First-principles data

At the DFT-LDA level, Ga2BP3 (P3m1) (on the lattice of Ga2BAs3) shows a computed energy band gap of 0.7 eV.